Relaxed structures from a DFT study of W vacancy in WSi2 (I4/mmm)

They can include metastable forms and reference structures, such as a clean host or a free molecule. Learned potentials proposed many of the starting structures, and made any amorphous part.

A periodic cell (Si200W99), relaxed in r2SCAN:
299
Lattice="0 0 15.6073 0 -16.057 0 16.057 0 0" pbc="T T T"
Si 1.558 -14.403 1.247
Si 14.492 -14.403 1.247
Si 1.558 -11.28 1.246
Si 14.492 -11.28 1.246
Si 4.807 -14.456 1.289
Si 11.243 -14.456 1.289
Si 8.025 -14.447 1.284
Si 4.807 -11.226 1.289
Si 8.025 -11.235 1.284
Si 11.243 -11.226 1.289
Si 1.611 -8.031 1.289
Si 4.811 -8.027 1.282
Si 8.025 -8.025 1.283
Si 11.239 -8.027 1.283
Si 14.438 -8.031 1.289
Si 1.602 -4.813 1.284
Si 4.813 -4.813 1.283
Si 8.025 -4.813 1.284
Si 11.237 -4.813 1.283
Si 14.447 -4.813 1.284
Si 1.611 -1.595 1.289
Si 4.811 -1.598 1.282
Si 8.025 -1.601 1.283
Si 11.239 -1.598 1.282
Si 14.438 -1.595 1.289
Si 6.418 -16.053 2.607
Si 9.631 -16.053 2.607
Si 16.053 -16.053 2.604
Si 3.19 -16.035 2.598
Si 12.859 -16.035 2.598
Si 3.209 -12.841 2.604
Si 6.416 -12.841 2.607
Si 9.633 -12.841 2.607
Si 12.841 -12.841 2.604
Si 16.053 -12.841 2.598
Si 3.19 -9.647 2.598
Si 6.418 -9.629 2.607
Si 9.631 -9.629 2.607
Si 12.86 -9.647 2.598
Si 16.053 -9.629 2.604
Si 3.208 -6.419 2.607
Si 6.418 -6.419 2.607
Si 9.631 -6.419 2.607
Si 12.841 -6.419 2.607
Si 16.053 -6.421 2.607
Si 3.208 -3.206 2.607
Si 6.418 -3.207 2.607
Si 9.631 -3.207 2.607
Si 12.841 -3.206 2.607
Si 16.053 -3.204 2.607
W 1.598 -14.443 3.893
W 4.813 -14.448 3.901
W 8.025 -14.446 3.897
W 11.237 -14.448 3.901
W 14.451 -14.443 3.893
W 1.598 -11.239 3.893
W 4.812 -11.235 3.901
W 8.025 -11.236 3.897
W 11.237 -11.235 3.901
W 14.451 -11.239 3.893
W 1.603 -8.025 3.901
W 4.811 -8.026 3.896
W 8.025 -8.024 3.897
W 11.238 -8.026 3.896
W 14.447 -8.025 3.901
W 1.601 -4.813 3.897
W 4.813 -4.813 3.897
W 8.025 -4.813 3.898
W 11.236 -4.813 3.897
W 14.448 -4.813 3.897
W 1.603 -1.601 3.901
W 4.811 -1.599 3.896
W 8.025 -1.601 3.897
W 11.238 -1.599 3.896
W 14.447 -1.601 3.901
Si 3.207 -16.052 5.186
Si 6.418 -16.052 5.187
Si 9.631 -16.052 5.187
Si 12.842 -16.052 5.186
Si 3.211 -12.841 5.189
Si 6.419 -12.841 5.188
Si 9.63 -12.841 5.188
Si 12.838 -12.841 5.189
Si 16.053 -12.841 5.179
Si 3.207 -9.63 5.186
Si 6.418 -9.63 5.187
Si 9.631 -9.63 5.187
Si 12.842 -9.63 5.186
Si 16.053 -9.626 5.189
Si 3.207 -6.419 5.187
Si 6.418 -6.42 5.186
Si 9.632 -6.42 5.186
Si 12.842 -6.419 5.187
Si 16.053 -6.418 5.188
Si 3.207 -3.206 5.187
Si 6.418 -3.206 5.186
Si 9.632 -3.206 5.186
Si 12.842 -3.206 5.187
Si 16.053 -3.207 5.188
Si 16.053 0.001 5.189
Si 1.603 -14.448 6.508
Si 4.813 -14.448 6.51
Si 8.025 -14.447 6.509
Si 11.236 -14.448 6.51
Si 14.447 -14.448 6.508
Si 1.603 -11.235 6.508
Si 4.813 -11.235 6.51
Si 8.025 -11.235 6.509
Si 11.236 -11.235 6.51
Si 14.447 -11.235 6.508
Si 1.603 -8.024 6.51
Si 4.813 -8.024 6.509
Si 8.025 -8.024 6.509
Si 11.236 -8.024 6.509
Si 14.447 -8.024 6.51
Si 1.602 -4.813 6.509
Si 4.814 -4.813 6.509
Si 8.025 -4.813 6.509
Si 11.236 -4.813 6.509
Si 14.447 -4.813 6.509
Si 1.603 -1.601 6.51
Si 4.813 -1.601 6.509
Si 8.025 -1.601 6.509
Si 11.236 -1.601 6.509
Si 14.447 -1.601 6.51
W 3.208 -16.053 7.8
W 6.419 -16.053 7.8
W 9.63 -16.053 7.8
W 12.841 -16.053 7.8
W 16.053 -16.052 7.8
W 3.207 -12.841 7.8
W 6.419 -12.841 7.8
W 9.631 -12.841 7.8
W 12.843 -12.841 7.8
W 16.053 -12.841 7.8
W 3.208 -9.629 7.8
W 6.419 -9.63 7.8
W 9.63 -9.63 7.8
W 12.841 -9.629 7.8
W 16.053 -9.631 7.8
W 3.208 -6.418 7.8
W 6.419 -6.418 7.8
W 9.63 -6.418 7.8
W 12.841 -6.418 7.8
W 16.053 -6.419 7.8
W 3.208 -3.207 7.8
W 6.419 -3.207 7.8
W 9.63 -3.207 7.8
W 12.841 -3.207 7.8
W 16.053 -3.207 7.8
Si 1.603 -14.448 9.091
Si 4.813 -14.448 9.09
Si 8.025 -14.447 9.09
Si 11.236 -14.448 9.09
Si 14.447 -14.448 9.091
Si 1.603 -11.235 9.091
Si 4.813 -11.235 9.09
Si 8.025 -11.235 9.09
Si 11.236 -11.235 9.09
Si 14.447 -11.235 9.091
Si 1.603 -8.024 9.09
Si 4.813 -8.024 9.091
Si 8.025 -8.024 9.091
Si 11.236 -8.024 9.091
Si 14.447 -8.024 9.09
Si 1.602 -4.813 9.09
Si 4.814 -4.813 9.091
Si 8.025 -4.813 9.091
Si 11.236 -4.813 9.091
Si 14.447 -4.813 9.09
Si 1.603 -1.601 9.09
Si 4.813 -1.601 9.091
Si 8.025 -1.601 9.091
Si 11.236 -1.601 9.091
Si 14.447 -1.601 9.09
Si 3.207 -16.052 10.413
Si 6.418 -16.052 10.413
Si 9.631 -16.052 10.413
Si 12.842 -16.052 10.413
Si 3.211 -12.841 10.411
Si 6.419 -12.841 10.412
Si 9.63 -12.841 10.412
Si 12.838 -12.841 10.411
Si 16.053 -12.841 10.42
Si 3.207 -9.63 10.413
Si 6.418 -9.63 10.413
Si 9.631 -9.63 10.413
Si 12.842 -9.63 10.413
Si 16.053 -9.626 10.411
Si 3.207 -6.419 10.413
Si 6.418 -6.42 10.413
Si 9.632 -6.42 10.413
Si 12.842 -6.419 10.413
Si 16.053 -6.418 10.412
Si 3.207 -3.206 10.413
Si 6.418 -3.206 10.413
Si 9.632 -3.206 10.413
Si 12.842 -3.206 10.413
Si 16.053 -3.207 10.412
Si 16.053 0.001 10.411
W 1.598 -14.443 11.707
W 4.813 -14.448 11.699
W 8.025 -14.446 11.702
W 11.237 -14.448 11.699
W 14.451 -14.443 11.707
W 1.598 -11.239 11.707
W 4.812 -11.235 11.699
W 8.025 -11.236 11.702
W 11.237 -11.235 11.699
W 14.451 -11.239 11.707
W 1.603 -8.025 11.699
W 4.811 -8.026 11.703
W 8.025 -8.024 11.702
W 11.238 -8.026 11.703
W 14.447 -8.025 11.699
W 1.601 -4.813 11.702
W 4.813 -4.813 11.702
W 8.025 -4.813 11.702
W 11.236 -4.813 11.702
W 14.448 -4.813 11.702
W 1.603 -1.601 11.699
W 4.811 -1.599 11.703
W 8.025 -1.601 11.702
W 11.238 -1.599 11.703
W 14.447 -1.601 11.699
Si 6.418 -16.053 12.992
Si 9.631 -16.053 12.993
Si 16.053 -16.053 12.996
Si 3.19 -16.035 13.001
Si 12.859 -16.035 13.001
Si 3.209 -12.841 12.996
Si 6.416 -12.841 12.992
Si 9.633 -12.841 12.992
Si 12.841 -12.841 12.996
Si 16.053 -12.841 13.002
Si 3.19 -9.647 13.001
Si 6.418 -9.629 12.992
Si 9.631 -9.629 12.992
Si 12.859 -9.647 13.001
Si 16.053 -9.629 12.996
Si 3.208 -6.419 12.992
Si 6.418 -6.419 12.993
Si 9.631 -6.419 12.993
Si 12.841 -6.419 12.992
Si 16.053 -6.421 12.992
Si 3.208 -3.206 12.992
Si 6.418 -3.207 12.993
Si 9.631 -3.207 12.993
Si 12.841 -3.206 12.992
Si 16.053 -3.204 12.992
Si 4.807 -14.456 14.311
Si 11.243 -14.456 14.311
Si 8.025 -14.447 14.316
Si 4.807 -11.226 14.311
Si 8.025 -11.235 14.316
Si 11.243 -11.226 14.311
Si 1.611 -8.031 14.311
Si 4.811 -8.027 14.317
Si 8.025 -8.025 14.316
Si 11.239 -8.027 14.317
Si 14.438 -8.031 14.311
Si 1.602 -4.813 14.316
Si 4.813 -4.813 14.316
Si 8.025 -4.813 14.316
Si 11.237 -4.813 14.316
Si 14.447 -4.813 14.316
Si 1.611 -1.595 14.311
Si 4.811 -1.598 14.317
Si 8.025 -1.601 14.316
Si 11.239 -1.598 14.317
Si 14.438 -1.595 14.311
Si 1.558 -14.403 14.353
Si 14.492 -14.403 14.353
Si 1.558 -11.28 14.353
Si 14.492 -11.28 14.353
W 6.422 -16.05 15.603
W 9.628 -16.05 15.603
W 16.053 -16.045 15.603
W 3.2 -12.841 15.603
W 6.401 -12.841 15.603
W 9.648 -12.841 15.603
W 12.849 -12.841 15.603
W 3.214 -9.623 15.603
W 6.422 -9.632 15.603
W 9.628 -9.632 15.603
W 12.835 -9.623 15.603
W 16.053 -9.637 15.603
W 3.206 -6.416 15.603
W 6.419 -6.419 15.603
W 9.631 -6.419 15.603
W 12.844 -6.416 15.603
W 16.053 -6.436 15.603
W 3.205 -3.209 15.603
W 6.419 -3.207 15.603
W 9.631 -3.207 15.603
W 12.844 -3.209 15.603
W 16.053 -3.189 15.603
W 3.214 -0.002 15.603
W 12.835 -0.002 15.603

A periodic cell (Si200W99), relaxed in r2SCAN:
299
Lattice="0 0 15.6073 0 -16.057 0 16.057 0 0" pbc="T T T"
Si 0.2 -12.643 0.031
W 3.234 -9.611 0.001
W 6.424 -9.63 -0.001
W 9.628 -9.632 -0.001
W 12.824 -9.615 -0.001
W 3.215 -6.421 -0.001
W 6.426 -6.418 0
W 9.631 -6.42 0
W 12.844 -6.421 -0.001
W 3.213 -3.217 -0.001
W 6.425 -3.213 0
W 9.631 -3.214 -0.001
W 12.842 -3.22 -0.001
W 3.23 -0.021 -0.001
W 6.424 -0.001 -0.001
W 9.625 -0.003 -0.001
Si 1.596 -14.473 1.295
Si 4.811 -14.458 1.296
Si 8.027 -14.454 1.289
Si 11.241 -14.463 1.298
Si 14.466 -14.435 1.269
Si 1.683 -11.162 1.341
Si 4.822 -11.233 1.3
Si 8.029 -11.239 1.29
Si 11.238 -11.235 1.299
Si 14.428 -11.248 1.295
Si 1.612 -8.022 1.3
Si 4.834 -8.011 1.295
Si 8.03 -8.024 1.291
Si 11.229 -8.019 1.292
Si 14.444 -8.034 1.296
Si 1.606 -4.816 1.29
Si 4.821 -4.815 1.291
Si 8.03 -4.815 1.291
Si 11.237 -4.817 1.29
Si 14.448 -4.818 1.289
Si 1.61 -1.607 1.299
Si 4.826 -1.616 1.292
Si 8.027 -1.608 1.29
Si 11.229 -1.615 1.292
Si 14.439 -1.604 1.298
Si 6.421 -16.055 2.612
Si 12.847 -16.055 2.602
Si 16.049 -15.987 2.602
Si 3.137 -12.851 2.609
Si 12.915 -12.853 2.602
Si 6.415 -12.847 2.614
Si 9.64 -12.847 2.613
Si 16.05 -9.707 2.609
Si 3.234 -9.61 2.622
Si 6.426 -9.634 2.614
Si 9.633 -9.635 2.613
Si 12.839 -9.633 2.608
Si 3.211 -6.419 2.614
Si 6.425 -6.419 2.616
Si 9.634 -6.422 2.615
Si 12.846 -6.424 2.612
Si 16.055 -6.429 2.614
Si 3.209 -3.212 2.613
Si 6.423 -3.211 2.615
Si 9.634 -3.211 2.615
Si 12.845 -3.212 2.612
Si 16.055 -3.205 2.613
Si 3.212 -0.005 2.608
Si 9.632 0 2.612
W 1.639 -14.49 3.909
W 8.026 -14.45 3.9
W 14.415 -14.487 3.906
W 4.82 -14.445 3.896
W 11.231 -14.448 3.898
W 1.649 -11.195 3.917
W 4.824 -11.243 3.898
W 8.027 -11.241 3.9
W 11.231 -11.244 3.899
W 14.412 -11.205 3.909
W 1.601 -8.021 3.898
W 4.821 -8.023 3.905
W 8.028 -8.028 3.903
W 11.238 -8.028 3.902
W 14.457 -8.025 3.896
W 1.603 -4.818 3.9
W 4.816 -4.816 3.903
W 8.028 -4.816 3.904
W 11.24 -4.818 3.902
W 14.451 -4.819 3.9
W 1.6 -1.614 3.899
W 4.817 -1.606 3.902
W 8.027 -1.605 3.902
W 11.238 -1.607 3.902
W 14.454 -1.614 3.898
Si 0.001 -12.844 5.022
Si 6.415 -16.052 5.189
Si 9.639 -16.052 5.189
Si 3.187 -16.036 5.184
Si 12.867 -16.035 5.181
Si 16.055 -16.049 5.186
Si 3.202 -12.846 5.189
Si 6.419 -12.846 5.191
Si 9.636 -12.846 5.19
Si 12.852 -12.847 5.186
Si 3.192 -9.653 5.191
Si 12.866 -9.658 5.184
Si -0.001 -9.643 5.189
Si 6.418 -9.639 5.191
Si 9.639 -9.64 5.19
Si -0.001 -6.426 5.191
Si 3.206 -6.427 5.191
Si 6.424 -6.421 5.194
Si 9.635 -6.424 5.193
Si 12.849 -6.429 5.189
Si 3.205 -3.205 5.19
Si 6.421 -3.209 5.193
Si 9.636 -3.209 5.192
Si 12.849 -3.205 5.189
Si 16.055 -3.208 5.19
Si 4.809 -14.451 6.51
Si 8.027 -14.451 6.511
Si 11.245 -14.451 6.51
Si 1.588 -14.436 6.497
Si 14.466 -14.436 6.496
Si 1.589 -11.256 6.501
Si 14.466 -11.257 6.497
Si 4.811 -11.241 6.511
Si 8.028 -11.241 6.511
Si 11.245 -11.242 6.51
Si 1.603 -8.034 6.511
Si 4.814 -8.031 6.512
Si 8.029 -8.031 6.512
Si 11.244 -8.033 6.51
Si 14.451 -8.035 6.51
Si 1.604 -4.817 6.511
Si 4.814 -4.816 6.512
Si 8.029 -4.816 6.513
Si 11.242 -4.817 6.511
Si 14.451 -4.817 6.511
Si 1.603 -1.599 6.51
Si 4.811 -1.601 6.51
Si 8.028 -1.602 6.511
Si 11.244 -1.601 6.51
Si 14.45 -1.599 6.51
W -0.001 -12.846 7.802
W 3.209 -12.846 7.815
W 6.42 -12.846 7.805
W 9.633 -12.846 7.805
W 12.846 -12.846 7.814
W -0.001 -9.635 7.815
W 3.211 -9.634 7.808
W 6.422 -9.635 7.803
W 9.634 -9.635 7.803
W 12.846 -9.636 7.807
W -0.001 -6.424 7.805
W 3.209 -6.423 7.803
W 6.422 -6.422 7.803
W 9.635 -6.423 7.803
W 12.846 -6.424 7.803
W -0.001 -3.211 7.805
W 3.209 -3.211 7.803
W 6.421 -3.21 7.803
W 9.634 -3.21 7.802
W 12.846 -3.212 7.803
W 3.209 0.001 7.807
W 6.421 0.002 7.803
W 9.633 0.001 7.803
W 12.845 0.001 7.806
W 16.055 0.001 7.814
Si 1.604 -14.452 9.094
Si 4.814 -14.452 9.092
Si 8.027 -14.451 9.091
Si 11.241 -14.452 9.091
Si 14.45 -14.452 9.095
Si 1.605 -11.24 9.092
Si 4.814 -11.241 9.092
Si 8.028 -11.241 9.091
Si 11.241 -11.241 9.091
Si 14.45 -11.241 9.094
Si 1.604 -8.03 9.092
Si 4.815 -8.029 9.09
Si 8.028 -8.029 9.091
Si 11.242 -8.031 9.091
Si 14.45 -8.031 9.092
Si 1.604 -4.817 9.091
Si 4.816 -4.816 9.091
Si 8.029 -4.816 9.09
Si 11.24 -4.817 9.091
Si 14.45 -4.817 9.091
Si 1.604 -1.603 9.091
Si 4.813 -1.603 9.091
Si 8.028 -1.605 9.091
Si 11.242 -1.603 9.09
Si 14.45 -1.604 9.091
Si -0.001 -12.846 10.418
Si 3.213 -12.846 10.419
Si 6.423 -12.846 10.414
Si 9.632 -12.847 10.414
Si 12.84 -12.847 10.421
Si -0.001 -9.631 10.419
Si 3.211 -9.634 10.412
Si 6.424 -9.633 10.412
Si 9.633 -9.634 10.412
Si 12.844 -9.636 10.416
Si -0.002 -6.422 10.414
Si 3.211 -6.421 10.412
Si 6.424 -6.42 10.411
Si 9.634 -6.423 10.412
Si 12.844 -6.423 10.413
Si 3.21 -3.212 10.412
Si 6.422 -3.211 10.412
Si 9.634 -3.211 10.412
Si 12.844 -3.212 10.412
Si 16.055 -3.213 10.413
Si 3.209 -0.001 10.416
Si 6.422 -0.001 10.413
Si 9.632 -0.001 10.412
Si 12.845 0 10.417
Si 16.055 -0.004 10.421
W 4.814 -14.453 11.706
W 8.025 -14.451 11.706
W 11.236 -14.455 11.703
W 1.595 -14.446 11.74
W 14.457 -14.444 11.741
W 1.601 -11.244 11.734
W 4.817 -11.237 11.706
W 8.026 -11.24 11.706
W 11.236 -11.237 11.704
W 14.456 -11.249 11.74
W 1.607 -8.028 11.705
W 4.82 -8.024 11.702
W 8.028 -8.027 11.703
W 11.238 -8.027 11.703
W 14.449 -8.03 11.706
W 1.605 -4.818 11.706
W 4.818 -4.817 11.703
W 8.028 -4.816 11.702
W 11.238 -4.818 11.703
W 14.45 -4.819 11.706
W 1.607 -1.609 11.704
W 4.817 -1.607 11.703
W 8.027 -1.607 11.703
W 11.237 -1.608 11.703
W 14.446 -1.609 11.703
Si 12.825 -12.852 13.005
Si 0 -12.845 13.005
Si 3.228 -12.849 13
Si 6.423 -12.847 12.994
Si 9.631 -12.847 12.994
Si 3.234 -9.61 12.985
Si 6.429 -9.629 12.994
Si 9.629 -9.63 12.994
Si 12.834 -9.627 12.995
Si 16.053 -9.616 13
Si 3.215 -6.416 12.994
Si 6.427 -6.418 12.992
Si 9.632 -6.42 12.993
Si 12.84 -6.419 12.995
Si 16.055 -6.421 12.994
Si 3.215 -3.216 12.994
Si 6.425 -3.213 12.993
Si 9.632 -3.213 12.993
Si 12.839 -3.216 12.994
Si 16.054 -3.213 12.994
Si 3.218 -0.011 12.995
Si 6.425 -0.004 12.995
Si 9.628 -0.005 12.994
Si 12.84 -0.004 12.999
Si 16.05 -0.02 13.005
Si 1.65 -14.53 14.346
Si 4.824 -14.467 14.318
Si 8.027 -14.455 14.319
Si 11.227 -14.471 14.315
Si 4.832 -11.224 14.315
Si 8.028 -11.238 14.319
Si 11.225 -11.225 14.314
Si 14.372 -11.195 14.346
Si 1.705 -11.14 14.31
Si 1.62 -8.012 14.315
Si 4.834 -8.011 14.316
Si 8.03 -8.024 14.319
Si 11.229 -8.02 14.319
Si 14.434 -8.02 14.318
Si 1.607 -4.816 14.319
Si 4.82 -4.815 14.319
Si 8.029 -4.815 14.318
Si 11.236 -4.817 14.319
Si 14.446 -4.817 14.319
Si 1.619 -1.62 14.314
Si 4.825 -1.615 14.319
Si 8.027 -1.608 14.319
Si 11.231 -1.614 14.319
Si 14.43 -1.618 14.315
Si 14.402 -14.5 14.366
W 3.197 -12.839 15.599
W 6.401 -12.844 15.605
W 9.644 -12.846 15.604
W 12.818 -12.849 15.599
W 0.005 -9.647 15.599
W 0.001 -6.444 15.605
W -0.001 -3.201 15.604
W 12.817 -0.027 15.605
W 16.053 -0.027 15.599

A periodic cell (Si200W99), relaxed in r2SCAN:
299
Lattice="0 0 15.6073 0 -16.057 0 16.057 0 0" pbc="T T T"
W 9.637 -16.052 0
W 6.42 -12.841 0
W 12.916 -12.84 -0.001
W 9.64 -9.632 0
W 12.832 -9.627 0.001
W 0 -6.443 0.001
W 3.213 -6.437 -0.001
W 6.422 -6.418 0
W 9.63 -6.418 -0.001
W 12.844 -6.426 0
W 0.003 -3.215 0.005
W 3.21 -3.205 0.004
W 6.42 -3.212 0
W 9.632 -3.209 0.001
W 12.845 -3.215 0
W 16.025 -0.06 0.031
W 3.235 -0.033 0.031
W 6.435 -0.001 0.006
W 12.832 -0.003 0.003
Si 15.76 -12.552 0.222
Si 1.922 -11.562 1.047
Si 4.766 -11.301 1.247
Si 1.621 -14.615 1.327
Si 8.025 -14.46 1.291
Si 11.239 -14.461 1.288
Si 14.422 -14.525 1.311
Si 4.804 -14.43 1.273
Si 8.022 -11.232 1.291
Si 11.229 -11.234 1.291
Si 1.609 -8.056 1.287
Si 4.83 -8.031 1.291
Si 8.025 -8.024 1.288
Si 11.223 -8.01 1.289
Si 14.447 -8.015 1.294
Si 1.609 -4.82 1.287
Si 4.817 -4.815 1.287
Si 8.024 -4.812 1.287
Si 11.237 -4.814 1.287
Si 14.453 -4.817 1.288
Si 1.608 -1.616 1.308
Si 4.821 -1.594 1.293
Si 8.019 -1.598 1.284
Si 11.238 -1.608 1.285
Si 14.448 -1.611 1.298
Si 14.343 -11.09 1.379
Si 6.414 -16.047 2.607
Si 3.262 -12.865 2.622
Si 12.838 -12.855 2.616
Si 6.432 -12.846 2.611
Si 9.632 -12.847 2.613
Si 6.405 -9.651 2.601
Si 0.042 -9.65 2.599
Si 3.207 -9.645 2.596
Si 9.627 -9.63 2.612
Si 12.807 -9.595 2.638
Si 0.006 -6.426 2.611
Si 3.213 -6.429 2.609
Si 6.423 -6.422 2.611
Si 9.628 -6.416 2.613
Si 12.844 -6.417 2.613
Si -0.001 -3.218 2.617
Si 3.218 -3.216 2.616
Si 6.424 -3.21 2.612
Si 9.631 -3.21 2.611
Si 12.842 -3.216 2.613
Si 3.233 -0.021 2.618
Si 9.632 -0.004 2.612
Si 12.837 -0.015 2.619
Si 16.051 -0.023 2.614
Si 16.029 -12.826 2.661
W 1.607 -14.455 3.875
W 4.83 -14.459 3.91
W 8.035 -14.451 3.906
W 14.446 -14.46 3.906
W 11.242 -14.448 3.901
W 1.615 -11.264 3.864
W 4.828 -11.241 3.905
W 8.034 -11.239 3.903
W 11.241 -11.239 3.902
W 14.438 -11.231 3.912
W 1.608 -8.033 3.899
W 4.82 -8.032 3.901
W 8.028 -8.028 3.901
W 11.234 -8.022 3.906
W 14.453 -8.033 3.9
W 1.607 -4.823 3.901
W 4.819 -4.821 3.903
W 8.028 -4.816 3.904
W 11.237 -4.817 3.904
W 14.45 -4.823 3.903
W 1.606 -1.616 3.916
W 4.829 -1.617 3.915
W 8.03 -1.606 3.903
W 11.236 -1.608 3.905
W 14.44 -1.618 3.915
Si 16.054 -12.851 5.194
Si 3.219 -12.849 5.179
Si 6.433 -12.846 5.196
Si 9.633 -12.846 5.194
Si 12.838 -12.846 5.199
Si 0.009 -9.638 5.182
Si 3.215 -9.635 5.182
Si 6.426 -9.634 5.19
Si 9.631 -9.632 5.194
Si 12.841 -9.628 5.203
Si 0.003 -6.423 5.191
Si 3.215 -6.423 5.19
Si 6.423 -6.423 5.192
Si 9.627 -6.419 5.195
Si 12.846 -6.421 5.193
Si 0.001 -3.216 5.196
Si 3.215 -3.215 5.196
Si 6.424 -3.213 5.195
Si 9.631 -3.211 5.194
Si 12.844 -3.215 5.196
Si -0.001 -0.009 5.193
Si 3.215 -0.008 5.193
Si 6.43 -0.005 5.197
Si 9.634 -0.003 5.194
Si 12.841 -0.006 5.199
Si 1.61 -14.46 6.509
Si 4.822 -14.457 6.512
Si 8.031 -14.453 6.517
Si 11.238 -14.454 6.517
Si 14.45 -14.458 6.513
Si 1.611 -11.24 6.491
Si 4.82 -11.239 6.507
Si 8.029 -11.238 6.515
Si 11.238 -11.238 6.517
Si 14.453 -11.236 6.515
Si 1.609 -8.028 6.507
Si 4.82 -8.027 6.509
Si 8.028 -8.026 6.514
Si 11.236 -8.023 6.517
Si 14.453 -8.026 6.511
Si 1.608 -4.817 6.514
Si 4.819 -4.816 6.515
Si 8.027 -4.815 6.516
Si 11.238 -4.816 6.517
Si 14.452 -4.817 6.515
Si 1.608 -1.61 6.517
Si 4.82 -1.607 6.518
Si 8.029 -1.606 6.517
Si 11.238 -1.607 6.517
Si 14.45 -1.61 6.518
W 3.217 -12.846 7.782
W 6.425 -12.843 7.805
W 9.636 -12.844 7.805
W 12.847 -12.844 7.805
W 16.055 -12.846 7.785
W -0.001 -9.631 7.792
W 3.216 -9.63 7.791
W 6.426 -9.633 7.804
W 9.636 -9.633 7.805
W 12.845 -9.632 7.805
W 0 -6.423 7.802
W 3.213 -6.422 7.801
W 6.425 -6.421 7.804
W 9.633 -6.42 7.807
W 12.845 -6.422 7.804
W 0.001 -3.214 7.806
W 3.213 -3.213 7.806
W 6.425 -3.21 7.807
W 9.634 -3.21 7.807
W 12.844 -3.212 7.807
W 3.215 -0.003 7.798
W 6.428 0.001 7.807
W 9.636 0.001 7.807
W 12.843 0.001 7.805
W 16.055 -0.004 7.799
Si 1.609 -14.46 9.085
Si 4.815 -14.453 9.095
Si 8.027 -14.452 9.097
Si 11.242 -14.452 9.097
Si 14.457 -14.455 9.093
Si 1.61 -11.236 9.069
Si 4.819 -11.238 9.088
Si 8.029 -11.239 9.095
Si 11.241 -11.24 9.095
Si 14.455 -11.239 9.089
Si 1.609 -8.022 9.086
Si 4.822 -8.024 9.089
Si 8.028 -8.026 9.096
Si 11.239 -8.025 9.095
Si 14.451 -8.024 9.09
Si 1.608 -4.813 9.096
Si 4.818 -4.813 9.096
Si 8.026 -4.812 9.098
Si 11.24 -4.813 9.098
Si 14.453 -4.814 9.096
Si 1.608 -1.603 9.098
Si 4.816 -1.602 9.098
Si 8.027 -1.604 9.1
Si 11.24 -1.606 9.098
Si 14.454 -1.605 9.097
Si 3.212 -16.055 10.423
Si 6.42 -16.054 10.424
Si 9.633 -16.055 10.42
Si 0.019 -12.839 10.388
Si 3.204 -12.84 10.391
Si 6.423 -12.847 10.418
Si 9.634 -12.847 10.417
Si 12.852 -12.85 10.416
Si 0.003 -9.618 10.397
Si 3.215 -9.618 10.397
Si 6.424 -9.632 10.417
Si 9.633 -9.634 10.416
Si 12.848 -9.631 10.412
Si 0.003 -6.416 10.414
Si 3.214 -6.415 10.414
Si 6.421 -6.418 10.416
Si 9.63 -6.418 10.417
Si 12.848 -6.418 10.417
Si 0.005 -3.204 10.42
Si 3.211 -3.202 10.421
Si 6.414 -3.199 10.423
Si 9.632 -3.204 10.421
Si 12.854 -3.202 10.422
Si 0.004 -0.007 10.421
Si 12.847 -0.004 10.418
W 1.607 -14.444 11.648
W 1.615 -11.189 11.628
W 14.451 -14.45 11.706
W 4.819 -14.438 11.707
W 8.031 -14.448 11.706
W 11.242 -14.449 11.708
W 4.803 -11.249 11.721
W 8.029 -11.238 11.704
W 11.246 -11.24 11.706
W 14.472 -11.249 11.724
W 1.606 -8.017 11.698
W 4.824 -8.025 11.697
W 8.029 -8.027 11.706
W 11.239 -8.026 11.704
W 14.449 -8.029 11.701
W 1.607 -4.814 11.707
W 4.816 -4.814 11.707
W 8.027 -4.812 11.706
W 11.24 -4.814 11.707
W 14.454 -4.817 11.709
W 1.607 -1.606 11.705
W 4.814 -1.596 11.708
W 8.026 -1.598 11.711
W 11.241 -1.602 11.709
W 14.453 -1.603 11.705
Si 0.042 -12.9 12.913
Si 3.177 -12.863 12.94
Si 9.632 -16.055 12.999
Si 12.866 -16.052 13
Si 0.105 -15.962 13.05
Si 6.386 -16.028 13.013
Si 6.416 -12.856 13.004
Si 12.852 -12.861 12.997
Si 9.632 -12.849 12.996
Si 0.029 -9.639 12.986
Si 3.211 -9.63 12.987
Si 6.412 -9.646 13.001
Si 9.631 -9.63 12.994
Si 12.83 -9.615 12.981
Si 0.003 -6.417 12.993
Si 3.213 -6.419 12.993
Si 6.424 -6.416 12.995
Si 9.629 -6.415 12.995
Si 12.846 -6.417 12.996
Si 0.007 -3.194 12.999
Si 3.209 -3.192 13
Si 6.418 -3.201 12.999
Si 9.631 -3.207 12.997
Si 12.848 -3.209 12.997
Si 3.133 -15.958 13.052
Si 8.015 -14.462 14.317
Si 11.248 -14.462 14.318
Si 14.531 -14.497 14.337
Si 1.641 -11.175 14.255
Si 4.818 -11.245 14.348
Si 8.026 -11.231 14.313
Si 11.233 -11.234 14.313
Si 14.374 -11.152 14.277
Si 1.607 -8.029 14.313
Si 4.831 -8.029 14.308
Si 8.022 -8.028 14.319
Si 11.227 -8.012 14.316
Si 14.458 -8.034 14.314
Si 1.61 -4.814 14.32
Si 4.815 -4.811 14.32
Si 8.023 -4.809 14.319
Si 11.238 -4.811 14.319
Si 14.454 -4.814 14.32
Si 1.611 -1.572 14.316
Si 4.815 -1.584 14.314
Si 8.022 -1.599 14.321
Si 11.236 -1.609 14.319
Si 14.458 -1.604 14.312
Si 4.676 -14.369 14.387
W 1.572 -13.622 14.751
W 9.646 -12.842 15.606
W 16.036 -9.662 15.599
W 3.233 -9.618 15.596
W 6.436 -9.625 15.605
